Computed values

Ge<sub>4</sub>Si<sub>3</sub>C (R3m), neutral silicon on the carbon site, 32 atoms per supercell / DFT-r2SCAN / density of states within about 0.4 eV of the Fermi level 0.092 states/eV per atom